AuSnSb (space group F-43m) was studied in DFT (LDA) (remark: doubtful: it includes the strain energy of another functional's geometry), where its E − E(P-43m) equals 2.31 meV atom⁻¹.